Simulation summary

amorphous SiO₂ with 4.1×10¹⁴ OH/cm², reaction OH* + aniline → NHPh* + H2O, surface cell area 1.45 nm², p = 10 Pa by transition-state theory on HSE06-D3(BJ)//r2SCAN+rVV10 (remark: r2SCAN+rVV10 missed its lab check on sticking probabilities; one patch of a glass that a learned potential made; the slab has a lower form) → Arrhenius activation energy at 250 °C, relative to the adsorbed state 1.77 eV, decadic logarithm of the rate coefficient in s⁻¹ for reaction out of the adsorbed state at 250 °C -5.2, base-10 logarithm of the reverse rate coefficient in s⁻¹ at 250 °C 10.7, decadic logarithm of the reaction probability per incident molecule at 250 °C -12.3